Calculated properties

Compound	System	Theory	Remark	Shortest bond from adsorbate C to surface Rh [Å]	Shortest bond from adsorbate O to surface Rh [Å]	Longest C-C bond length within the adsorbate [Å]	C-H bond length within the adsorbate [Å]	C-O bond length within the adsorbate [Å]
CCHCHCO on O/Rh(111) at an O precoverage of 6.0 atoms/nm²	periodic surface cell of 1.01 square nanometres	rev-vdW-DF2	the layer rearranges into a higher form than its reference, and a lower one may exist	1.93	2.13	1.45	1.09	1.25